Crystal & Symmetry & Theory & Remark & Result \\
\hline
cubic Na$_{4}$Al$_{3}$Ge$_{3}$O$_{12}$Cl & No. 218 & r²SCAN & - & gap slope with pressure 54.2 meV/GPa; computed gap slope with log volume -3.05 eV; computed least direct gap slope with log volume -3.05 eV; hydrostatic bulk modulus 56.4 GPa \\
monoclinic Ba$_{3}$Al$_{2}$Bi$_{4}$ & No. 15 & r2SCAN+rVV10 & - & gap slope with pressure -15.4 meV/GPa; computed gap slope with log volume 0.46 eV; hydrostatic bulk modulus 29.8 GPa \\
monoclinic C$_{7}$H$_{5}$O$_{2}$Cl (chlorobenzoic acid) & No. 4 & r2SCAN+rVV10 & - & gap slope with pressure -65.1 meV/GPa; computed gap slope with log volume 0.86 eV; computed least direct gap slope with log volume 0.36 eV; hydrostatic bulk modulus 13.2 GPa \\
TbRhO3 & Pnma & r²SCAN & 4f levels left out & gap slope with pressure 4.8 meV/GPa; computed gap slope with log volume -0.97 eV; computed least direct gap slope with log volume -0.97 eV; hydrostatic bulk modulus 204 GPa \\
monoclinic Na$_{2}$Sn$_{2}$S$_{3}$ & No. 8 & r2SCAN+rVV10 & - & gap slope with pressure -143 meV/GPa; computed gap slope with log volume 3.56 eV; computed least direct gap slope with log volume 3.52 eV; hydrostatic bulk modulus 24.8 GPa \\
monoclinic NaSO$_{2}$ & No. 13 & r²SCAN & - & gap slope with pressure 24.8 meV/GPa; computed gap slope with log volume -0.56 eV; computed least direct gap slope with log volume -0.52 eV; hydrostatic bulk modulus 22.4 GPa \\
tetragonal Ba$_{3}$Ga$_{2}$O$_{6}$ & No. 139 & r²SCAN & - & gap slope with pressure 34.0 meV/GPa; computed gap slope with log volume -3.64 eV; computed least direct gap slope with log volume -3.79 eV; hydrostatic bulk modulus 107 GPa \\
trigonal Sr$_{3}$Ga$_{3}$Ge$_{2}$NbO$_{14}$ & No. 150 & r²SCAN & - & gap slope with pressure 29.9 meV/GPa; computed gap slope with log volume -2.99 eV; computed least direct gap slope with log volume -2.38 eV; hydrostatic bulk modulus 99.9 GPa \\